DFT results

formula & case & theory & remark & result \\
\hline
SrHfO₃ perovskite with 1 Ca on Hf sites and 1 oxygen vacancy per 8 f.u. & lowest-energy configuration found, zero stress, space group P1 & r2SCAN+rVV10 & not checked against measurements & normalised weight w_O at the valence band edge 0.92; normalised weight w_Hf at the valence band edge 0.05; relative contribution of Hf orbitals to the CB edge 0.31; relative contribution of O orbitals to the CB edge 0.28; relative contribution of Sr orbitals to the CB edge 0.26; relative contribution of Ca orbitals to the CB edge 0.15 \\
rutile cell of 8 TiO₂ formula units with 2 Ti replaced with Sc and 2 H inserted interstitially & lowest-energy configuration found, zero stress, space group P1 & r2SCAN+rVV10 & not checked against measurements & normalised weight w_O at the valence band edge 0.96; relative contribution of Ti orbitals to the CB edge 0.93; relative contribution of O orbitals to the CB edge 0.05 \\